Computed values

Task: estimate the DFT-r2SCAN result for hexagonal Nb₂Mn₃Sn (space group P6₃/mmc, No. 194).
Answer: computed electronic band gap Eg with SOC included 0.00 eV

Task: estimate the r2SCAN+U result for tetragonal NpO₃ (space group I4/mcm, No. 140).
Answer: average atomic basin volume of neptunium from Bader analysis 14.8 Å3 and average atomic basin volume of oxygen from Bader analysis 17.2 Å3

Q: What does DFT-r2SCAN give for Ni4Si (space group I4/m)?
A: The per-atom electron population of the occupied Ni(3d) states is 8.9, the EF-referenced center of mass of the occupied Ni 3d partial DOS is -2.07 eV, the per-atom electron population of the occupied Si(3p) states is 3.1 and the EF-referenced center of mass of the occupied Si 3p partial DOS is -5.03 eV.

Q: What does r2SCAN+rVV10 give for C12H8O2S (space group P21)?
A: The mh* (∥ b) is 1.4 mₑ and the hole mass along the a-axis is 9.3 mₑ.